Calculations on carbon-doped ZrO2, antipolar orthorhombic phase (Pbca), dopant concentration 12.5% of cation sites (stress-free, one quasi-random Zr28C4O64 cell) with HSE06 on r2SCAN+rVV10 geometries (remark: not checked against measurements) yield a relative energy (monoclinic phase = 0) of 84.8 meV per formula unit.